Calculated properties

Hg2AsI2 (P-1) by rVV10 => formation energy -0.4 eV/atom
Ga2In3P4Sb (R3m) by DFT-PBEsol => formation energy -0.2 eV/atom
SnMnS4 (P2/m) by hybrid DFT (HSE06) (remark: doubtful: it includes the strain energy of another functional's geometry) => formation energy -0.4 eV/atom
Zr3HfB4 (Cm) by hybrid DFT (HSE06) => formation energy -0.8 eV/atom
NbTi2ZrN4 (P4/mmm) by DFT (r2SCAN) => formation energy -1.7 eV/atom
SnHgCu2S2Se2 (C2) by hybrid DFT (HSE06) => formation energy -0.4 eV/atom
defect chalcopyrite Ga2ZnTe4 (I-4) by AM05 (remark: doubtful: it includes the strain energy of another functional's geometry) => formation energy -0.3 eV/atom
AlB4As5 (R3m) by LAK (remark: doubtful: it includes the strain energy of another functional's geometry) => formation energy 0.0 eV/atom
HfZr3Au2 (P4mm) by r²SCAN+SOC => formation energy -0.5 eV/atom
CuNi4Y (F-43m) by revTPSS (remark: doubtful: it includes the strain energy of another functional's geometry) => formation energy -0.2 eV/atom
Ag2Cu (I4/mcm) by DFT (r2SCAN) => formation energy 0.1 eV/atom
In2SbTe (P4/mmm) by hybrid DFT (HSE06) => formation energy -0.2 eV/atom
Ir4SbAs3Te4 (Cm) by DFT-PBEsol => formation energy -0.4 eV/atom
CoFrF6 (R-3) by hybrid DFT (HSE06) => formation energy -1.9 eV/atom
ScAu2Ga (Fm-3m) by PET-OMAD-S (machine-learned potential) => formation energy -0.6 eV/atom
Al9Nb2W (Fmmm) by DFT (r2SCAN) => formation energy -0.4 eV/atom
Ga3Al2AsN2P2 (Cm) by PET-OMAD-S (machine-learned potential) => formation energy -0.5 eV/atom
Pb4SSe2Te (P4/mmm) by PET-MAD-S 1.6 (machine-learned potential) => formation energy -0.6 eV/atom
SrCO3 (C2/m) by DFT (r2SCAN) => formation energy -2.4 eV/atom [experimental value: SrCO3 (Pnma): formation enthalpy = -1218.4 kJ/mol (298 K)]
ZnMgSe2 (Cm) by hybrid DFT (HSE06) => formation energy -1.1 eV/atom
Cs2FCl (R-3m) by hybrid DFT (HSE06) => formation energy -2.4 eV/atom
Sn3La2SiSb2 (Fmmm) by PET-OMat-S (machine-learned potential) => formation energy -0.5 eV/atom
Rb2Zn2PAs (P-6m2) by DFT-PBEsol => formation energy -0.4 eV/atom
Hf2CSn (R3m) by vdW-DF3-opt1 => formation energy -0.8 eV/atom
TiYC (P4/nmm) by DFT (LDA) (remark: doubtful: it includes the strain energy of another functional's geometry) => formation energy -0.2 eV/atom
SnMgF6 (Fm-3m) by DFT (r2SCAN) => formation energy -3.2 eV/atom
AlLiCa (P-62m) by hybrid DFT (HSE06) (remark: doubtful: it includes the strain energy of another functional's geometry) => formation energy 0.0 eV/atom
Ba2Rh (Fm-3m) by hybrid DFT (HSE06) => formation energy -0.2 eV/atom
SrAuZn2Ge (I4mm) by AM05 => formation energy -0.5 eV/atom
VAl (P21/m) by hybrid DFT (HSE06) (remark: doubtful: it includes the strain energy of another functional's geometry) => formation energy -0.3 eV/atom
AlAg2 (Cm) by BEEF-vdW => formation energy 0.0 eV/atom
AgAlGeO4 (I-4) by TPSS => formation energy -1.8 eV/atom